Relaxed structures from a DFT study of Mg on Si's site at the C core of the 90° Shockley partial in SiC (F-43m)

They can include metastable forms and reference structures, such as a clean host or a free molecule. Learned potentials proposed many of the starting structures, and made any amorphous part.

The defect in the dipole's cell (C288MgSi287), relaxed in r2SCAN:
576
Lattice="15.0888 -15.1411 0.0158 16.9147 15.1411 -0.0209 0 0 12.3218" pbc="T T T"
Si 17.454 -12.285 0.013
Si 13.829 -9.784 0.009
C 8.442 -7.871 0.017
C 13.821 -7.886 0.007
Si 15.607 -7.256 0.006
C 15.648 -5.364 0.006
C 20.932 -5.38 0.006
Si 22.707 -4.793 0.024
Si 6.601 -4.688 0.012
Si 17.435 -4.735 0.003
C 22.772 -2.898 0.031
C 27.861 -2.947 0.019
C 6.525 -2.798 0.007
C 12.198 -2.822 0
C 17.546 -2.844 0
Si 2.875 -2.192 0.013
Si 14.036 -2.198 0.002
C 2.615 -0.306 0.035
C 14.296 -0.314 0.003
Si 0.809 0.321 0.008
Si 6.05 0.363 0.018
C 27.233 2.134 -0.005
C 16.277 2.211 -0.003
Si 23.526 2.803 0.03
Si 12.823 2.896 -0.001
C 18.152 4.735 -0.001
C 23.53 4.726 0.04
C 12.867 4.761 0.005
Si 25.344 5.341 0.001
Si 14.63 5.374 0.002
Si 19.948 5.361 0.002
C 9.34 7.238 -0.002
C 14.638 7.249 0.007
C 19.966 7.259 0.002
Si 11.106 7.843 0.019
Si 16.402 7.886 0
Si 21.754 7.899 0.007
C 11.085 9.707 0.047
C 16.366 9.772 -0.002
C 21.73 9.799 -0.003
Si 12.838 10.336 0.011
Si 18.129 10.411 -0.006
C 18.033 12.299 -0.012
Si 14.479 12.901 -0.01
Si 10.914 0.499 0.138
Si 24.551 -2.351 0.173
C 25.17 -0.613 0.948
Si 8.813 0.505 1.167
C 9.412 -2.729 1.449
C 26.646 -0.525 1.401
C 13.043 -12.938 1.547
C 14.734 -10.407 1.549
C 20.029 -10.367 1.531
Si 11.127 -9.806 1.55
Si 16.503 -9.772 1.548
C 11.129 -7.886 1.546
C 16.491 -7.885 1.546
C 21.776 -7.883 1.538
Si 12.929 -7.255 1.547
Si 18.262 -7.251 1.544
C 12.968 -5.352 1.547
C 18.296 -5.368 1.544
C 7.55 -5.29 1.548
Si 20.071 -4.754 1.546
Si 9.369 -4.657 1.508
Si 14.774 -4.73 1.546
C 20.159 -2.868 1.539
C 14.883 -2.837 1.547
Si 11.34 -2.151 1.526
Si 16.7 -2.204 1.538
C 22.195 -0.383 1.488
C 16.941 -0.318 1.523
Si 18.764 0.315 1.495
Si 30.178 0.309 1.521
C 3.258 2.23 1.534
C 13.647 2.218 1.54
C 18.957 2.202 1.526
C 8.447 2.318 1.466
Si 26.268 2.722 1.546
Si 15.424 2.848 1.539
Si 20.789 2.812 1.529
Si 4.98 2.904 1.517
Si 10.199 2.944 1.525
C 15.495 4.734 1.542
C 20.842 4.717 1.542
C 26.239 4.665 1.536
C 10.219 4.793 1.539
Si 6.695 5.4 1.508
Si 11.989 5.376 1.545
Si 17.274 5.369 1.539
C 17.291 7.259 1.541
Si 13.752 7.864 1.55
Si 19.071 7.895 1.54
C 19.042 9.79 1.537
Si 15.468 10.391 1.54
Si 20.821 10.438 1.536
C 15.378 12.275 1.532
Si 17.114 12.93 1.528
C 16.892 14.821 1.525
Si 14.807 -12.297 1.55
Si 23.547 -7.299 1.551
Si 7.543 -7.222 1.559
C 23.545 -5.449 1.561
Si 25.297 -4.858 1.627
C 3.825 -2.808 1.557
Si 27.011 -2.369 1.576
Si 21.934 -2.273 1.559
Si 5.611 -2.14 1.569
C 5.336 -0.254 1.614
C 11.758 -0.299 1.589
Si 3.48 0.345 1.565
Si 13.501 0.327 1.558
C 24.378 2.108 1.63
Si 22.646 5.352 1.568
C 11.99 7.239 1.557
C 22.662 7.271 1.553
C 13.721 9.736 1.555
C 25.286 -3.009 1.733
Si 23.914 0.241 1.966
C 9.093 -0.275 2.894
Si 8.602 -2.102 3.022
C 29.299 -0.341 3.031
Si 21.335 0.27 3.018
Si 27.441 0.257 2.998
Si 7.577 2.947 3.015
C 7.579 4.801 3.042
C 15.711 -12.926 3.091
Si 17.461 -12.286 3.094
C 12.048 -10.421 3.089
C 17.393 -10.401 3.087
Si 13.832 -9.783 3.088
Si 19.148 -9.761 3.082
C 8.441 -7.88 3.095
C 13.823 -7.887 3.086
C 19.132 -7.888 3.083
Si 15.607 -7.257 3.085
Si 20.896 -7.275 3.081
Si 10.236 -7.229 3.083
C 15.648 -5.366 3.084
C 20.907 -5.416 3.086
C 10.258 -5.3 3.071
Si 22.673 -4.847 3.095
Si 12.082 -4.704 3.087
Si 17.433 -4.736 3.083
Si 6.653 -4.631 3.094
C 22.683 -3.018 3.093
C 27.87 -2.922 3.124
C 12.167 -2.805 3.096
C 17.539 -2.848 3.079
C 6.648 -2.664 3.093
Si 2.869 -2.194 3.091
Si 14.026 -2.192 3.09
Si 19.328 -2.224 3.076
C 2.625 -0.304 3.09
C 14.298 -0.309 3.11
C 19.547 -0.335 3.052
Si 0.825 0.323 3.075
Si 10.865 0.346 3.091
Si 16.104 0.323 3.083
C 11.014 2.236 3.06
C 16.284 2.21 3.076
C 21.656 2.158 3.089
C 27.244 2.159 3.067
C 5.821 2.353 3.069
Si 18.083 2.843 3.07
Si 29.031 2.819 3.063
Si 12.789 2.851 3.076
C 12.847 4.731 3.083
C 18.156 4.736 3.076
C 23.542 4.689 3.122
Si 25.351 5.331 3.083
Si 9.342 5.396 3.074
Si 14.619 5.358 3.082
Si 19.952 5.364 3.079
C 9.34 7.25 3.083
C 14.632 7.238 3.087
C 19.975 7.27 3.079
Si 11.11 7.84 3.104
Si 16.398 7.88 3.082
Si 21.768 7.918 3.085
C 11.097 9.694 3.134
C 16.364 9.767 3.08
C 21.761 9.839 3.077
Si 12.839 10.343 3.103
Si 18.126 10.408 3.076
C 18.029 12.297 3.068
Si 14.482 12.911 3.069
Si 6.013 0.503 3.216
Si 23.531 2.766 3.174
Si 24.361 -2.344 3.282
C 23.815 -0.509 3.79
Si 8.106 0.511 4.251
C 22.287 -0.5 4.416
C 8.437 2.321 4.55
C 13.037 -12.939 4.627
Si 14.806 -12.3 4.631
C 14.732 -10.409 4.63
C 20.028 -10.363 4.631
Si 11.148 -9.78 4.63
Si 16.501 -9.775 4.628
C 11.14 -7.871 4.623
C 16.488 -7.887 4.626
C 21.779 -7.881 4.621
Si 18.258 -7.256 4.623
Si 23.548 -7.286 4.638
Si 7.543 -7.227 4.635
Si 12.935 -7.248 4.625
C 12.973 -5.352 4.622
C 18.289 -5.376 4.624
C 23.548 -5.43 4.646
C 7.55 -5.296 4.632
Si 20.061 -4.769 4.624
Si 9.366 -4.661 4.623
Si 14.776 -4.73 4.624
C 20.135 -2.894 4.621
C 3.808 -2.825 4.625
C 14.888 -2.842 4.623
C 9.405 -2.732 4.62
Si 21.904 -2.33 4.616
Si 26.97 -2.278 4.643
Si 16.699 -2.205 4.62
Si 5.576 -2.141 4.629
C 26.739 -0.386 4.564
C 16.938 -0.32 4.618
Si 3.419 0.337 4.649
Si 13.438 0.338 4.647
Si 18.736 0.317 4.598
Si 30.164 0.308 4.583
C 3.251 2.231 4.624
C 13.635 2.219 4.62
C 18.945 2.206 4.612
Si 15.421 2.844 4.616
Si 20.771 2.827 4.614
Si 26.341 2.81 4.637
Si 4.976 2.91 4.621
Si 10.193 2.899 4.598
C 15.493 4.73 4.621
C 20.836 4.726 4.621
C 26.278 4.715 4.62
C 10.216 4.765 4.609
Si 6.698 5.399 4.594
Si 11.984 5.365 4.626
Si 17.273 5.365 4.618
Si 22.644 5.351 4.642
C 11.99 7.23 4.639
C 17.29 7.255 4.62
C 22.661 7.268 4.626
Si 13.752 7.859 4.63
Si 19.069 7.89 4.619
C 13.724 9.731 4.634
C 19.038 9.783 4.614
Si 15.469 10.392 4.621
Si 20.815 10.43 4.614
C 15.38 12.281 4.612
Si 17.117 12.932 4.608
C 16.897 14.824 4.592
Si 25.305 -4.83 4.687
C 25.285 -2.976 4.746
Si 11.297 -2.154 4.651
C 5.164 -0.279 4.683
C 11.577 -0.27 4.694
C 24.557 2.15 4.734
Si 24.997 0.266 4.973
C 7.826 -0.282 5.961
Si 21.489 0.269 6.035
Si 8.321 -2.135 6.094
C 19.622 -0.336 6.098
C 29.365 -0.343 6.133
Si 27.57 0.26 6.101
C 21.681 2.167 6.129
C 5.872 2.258 6.146
Si 7.586 2.933 6.103
C 7.578 4.789 6.128
Si 9.344 5.384 6.148
C 15.706 -12.926 6.174
Si 17.455 -12.284 6.175
C 12.051 -10.414 6.172
C 17.393 -10.397 6.169
Si 13.834 -9.779 6.172
Si 19.146 -9.743 6.164
C 8.442 -7.875 6.176
C 13.823 -7.883 6.168
C 19.137 -7.869 6.164
Si 15.607 -7.255 6.167
Si 20.907 -7.256 6.162
Si 10.241 -7.238 6.165
C 15.646 -5.364 6.166
C 20.93 -5.382 6.167
C 10.273 -5.325 6.151
Si 22.703 -4.788 6.184
Si 6.601 -4.688 6.171
Si 12.092 -4.715 6.163
Si 17.433 -4.735 6.164
C 22.757 -2.901 6.185
C 27.854 -2.924 6.174
C 6.526 -2.798 6.167
C 12.198 -2.823 6.162
C 17.539 -2.845 6.161
Si 2.877 -2.192 6.175
Si 14.036 -2.198 6.164
Si 19.334 -2.22 6.152
C 2.619 -0.305 6.196
C 14.296 -0.315 6.164
Si 0.815 0.323 6.17
Si 16.094 0.322 6.152
Si 6.05 0.363 6.179
C 16.277 2.209 6.157
C 27.263 2.157 6.169
C 11.071 2.344 6.153
Si 18.076 2.844 6.152
Si 23.536 2.776 6.213
Si 29.04 2.829 6.159
Si 12.824 2.895 6.16
C 18.151 4.735 6.159
C 23.542 4.699 6.18
C 12.868 4.761 6.166
Si 25.349 5.337 6.164
Si 14.631 5.372 6.163
Si 19.946 5.362 6.16
C 9.342 7.238 6.158
C 14.64 7.247 6.167
C 19.965 7.259 6.16
Si 11.107 7.846 6.18
Si 16.403 7.885 6.161
Si 21.753 7.901 6.162
C 11.087 9.708 6.208
C 16.368 9.771 6.16
C 21.73 9.8 6.155
Si 12.835 10.348 6.17
Si 18.131 10.411 6.156
C 18.036 12.299 6.15
Si 14.478 12.905 6.15
Si 24.527 -2.321 6.334
Si 10.915 0.499 6.299
C 25.062 -0.498 6.772
Si 8.814 0.505 7.327
C 26.592 -0.501 7.491
C 9.412 -2.728 7.61
C 22.151 -0.373 7.626
C 8.448 2.318 7.627
C 13.046 -12.937 7.712
Si 14.808 -12.297 7.715
C 14.735 -10.406 7.711
C 20.029 -10.367 7.692
Si 11.127 -9.804 7.714
Si 16.503 -9.772 7.709
C 11.129 -7.884 7.708
C 16.491 -7.885 7.707
C 21.776 -7.884 7.699
Si 12.929 -7.254 7.709
Si 18.261 -7.252 7.705
Si 23.548 -7.299 7.71
Si 7.543 -7.22 7.717
C 23.546 -5.451 7.718
C 12.968 -5.351 7.709
C 18.294 -5.37 7.704
C 7.551 -5.288 7.707
Si 20.068 -4.755 7.705
Si 9.369 -4.656 7.669
Si 14.774 -4.73 7.708
C 20.151 -2.869 7.699
C 3.826 -2.808 7.718
C 14.883 -2.837 7.709
Si 21.923 -2.27 7.709
Si 26.975 -2.337 7.722
Si 11.341 -2.151 7.688
Si 16.699 -2.205 7.701
Si 5.611 -2.14 7.73
C 16.939 -0.318 7.689
Si 3.48 0.345 7.728
Si 13.502 0.327 7.72
Si 18.761 0.314 7.659
Si 30.177 0.31 7.678
C 3.258 2.23 7.697
C 13.647 2.218 7.701
C 18.956 2.202 7.685
Si 26.261 2.727 7.716
Si 15.425 2.848 7.7
Si 20.787 2.817 7.686
Si 4.98 2.904 7.679
Si 10.199 2.944 7.686
C 15.496 4.733 7.703
C 20.841 4.721 7.696
C 26.239 4.671 7.699
C 10.219 4.793 7.699
Si 6.696 5.4 7.669
Si 11.99 5.376 7.705
Si 17.275 5.368 7.7
Si 22.646 5.359 7.715
C 11.991 7.239 7.718
C 17.292 7.258 7.702
C 22.661 7.275 7.7
Si 13.752 7.864 7.707
Si 19.072 7.895 7.7
C 13.721 9.737 7.709
C 19.043 9.79 7.698
Si 15.467 10.391 7.699
Si 20.821 10.438 7.696
C 15.377 12.276 7.688
Si 17.113 12.931 7.688
C 16.892 14.821 7.681
Si 25.297 -4.847 7.784
C 5.337 -0.254 7.776
C 11.759 -0.299 7.751
C 24.365 2.137 7.802
C 25.272 -3.005 7.87
Si 23.907 0.277 7.977
C 9.093 -0.275 9.055
C 17.392 -10.403 9.249
Si 13.828 -9.786 9.249
Si 19.147 -9.762 9.243
C 13.822 -7.888 9.248
C 19.131 -7.889 9.244
Si 15.607 -7.258 9.247
Si 20.894 -7.278 9.241
Si 10.237 -7.225 9.245
C 15.648 -5.366 9.246
C 20.904 -5.42 9.245
C 10.259 -5.297 9.232
Si 12.083 -4.702 9.248
Si 17.434 -4.736 9.244
C 22.678 -3.032 9.247
C 17.542 -2.847 9.242
Si 19.333 -2.222 9.238
Si 8.602 -2.101 9.183
C 19.558 -0.332 9.22
C 29.289 -0.342 9.17
Si 27.388 0.239 9.164
Si 0.82 0.322 9.236
Si 16.106 0.323 9.247
Si 21.346 0.294 9.165
C 11.015 2.236 9.221
C 16.284 2.211 9.238
C 21.648 2.176 9.246
C 27.221 2.15 9.234
C 5.821 2.353 9.23
Si 18.083 2.843 9.231
Si 29.014 2.809 9.227
Si 7.577 2.946 9.176
Si 12.789 2.852 9.237
C 12.847 4.732 9.244
C 18.158 4.737 9.237
C 7.579 4.801 9.203
Si 25.344 5.343 9.244
Si 9.342 5.396 9.235
Si 14.62 5.358 9.242
Si 19.955 5.365 9.239
C 9.339 7.249 9.243
C 14.632 7.238 9.246
C 19.977 7.271 9.239
Si 16.398 7.881 9.242
Si 21.77 7.918 9.242
C 16.363 9.767 9.24
C 21.762 9.839 9.236
Si 18.126 10.408 9.236
C 18.028 12.296 9.229
Si 14.469 12.912 9.219
C 15.71 -12.927 9.253
Si 17.46 -12.287 9.256
C 12.044 -10.426 9.251
C 8.441 -7.87 9.255
Si 22.671 -4.857 9.251
Si 6.653 -4.63 9.254
C 27.861 -2.932 9.258
C 12.168 -2.804 9.258
C 6.648 -2.663 9.254
Si 2.867 -2.195 9.252
Si 14.027 -2.191 9.252
C 2.623 -0.305 9.251
C 14.299 -0.308 9.273
Si 10.865 0.346 9.252
Si 23.516 2.82 9.335
C 23.526 4.734 9.261
Si 11.109 7.841 9.263
C 11.094 9.693 9.291
Si 12.836 10.343 9.253
Si 24.373 -2.364 9.406
Si 6.013 0.502 9.378
C 23.738 -0.57 9.698
Si 8.106 0.511 10.412
C 22.357 -0.506 10.538
C 26.82 -0.477 10.727
Si 30.145 0.3 10.739
C 8.437 2.321 10.711
C 13.028 -12.946 10.787
Si 14.799 -12.305 10.791
C 14.729 -10.412 10.791
C 20.028 -10.364 10.792
Si 11.142 -9.778 10.789
Si 16.499 -9.776 10.789
C 11.141 -7.868 10.784
C 16.488 -7.888 10.787
C 21.778 -7.882 10.782
Si 18.258 -7.256 10.784
Si 23.548 -7.29 10.799
Si 7.543 -7.222 10.797
Si 12.935 -7.248 10.786
C 12.975 -5.35 10.783
C 18.291 -5.375 10.785
C 23.546 -5.434 10.806
C 7.55 -5.292 10.794
Si 20.065 -4.768 10.784
Si 25.303 -4.835 10.845
Si 9.366 -4.659 10.784
Si 14.778 -4.73 10.785
C 20.148 -2.89 10.783
C 3.808 -2.827 10.786
C 14.891 -2.841 10.785
C 9.405 -2.731 10.781
Si 21.923 -2.339 10.773
Si 26.994 -2.292 10.793
Si 11.297 -2.153 10.812
Si 16.703 -2.204 10.782
Si 5.576 -2.141 10.791
C 5.162 -0.28 10.844
C 16.946 -0.318 10.782
Si 3.417 0.336 10.81
Si 13.437 0.339 10.808
Si 18.748 0.32 10.763
C 3.251 2.23 10.785
C 13.636 2.22 10.781
C 18.945 2.208 10.775
Si 15.422 2.845 10.777
Si 20.768 2.83 10.774
Si 26.279 2.812 10.786
Si 4.976 2.909 10.782
Si 10.193 2.899 10.759
C 15.493 4.732 10.782
C 20.836 4.729 10.784
C 26.277 4.729 10.779
C 10.215 4.765 10.77
Si 6.697 5.398 10.755
Si 11.984 5.365 10.787
Si 17.274 5.365 10.779
Si 22.643 5.364 10.803
C 11.989 7.23 10.799
C 17.29 7.255 10.781
C 22.661 7.278 10.789
Si 13.751 7.859 10.788
Si 19.07 7.89 10.78
C 13.721 9.73 10.79
C 19.038 9.783 10.776
Si 15.465 10.393 10.779
Si 20.815 10.428 10.775
C 15.373 12.281 10.767
Si 17.111 12.931 10.766
C 16.887 14.822 10.751
C 25.287 -2.972 10.898
C 11.577 -0.269 10.856
C 24.469 2.326 10.851
Mg 24.896 0.312 11.214
C 7.825 -0.282 12.122
Si 27.553 0.224 12.237
Si 21.526 0.278 12.215
C 15.704 -12.927 12.333
C 12.044 -10.422 12.331
C 17.392 -10.397 12.33
Si 19.145 -9.743 12.324
C 19.137 -7.869 12.325
Si 20.907 -7.256 12.323
Si 10.241 -7.236 12.325
C 10.274 -5.324 12.312
Si 12.092 -4.714 12.323
Si 19.345 -2.22 12.314
Si 8.321 -2.135 12.255
C 19.651 -0.336 12.26
C 29.366 -0.347 12.308
Si 16.095 0.323 12.312
C 21.678 2.169 12.293
C 5.872 2.258 12.307
C 11.071 2.345 12.314
Si 18.077 2.845 12.314
Si 29.02 2.815 12.312
Si 7.586 2.933 12.263
C 7.578 4.789 12.289
Si 9.344 5.383 12.309
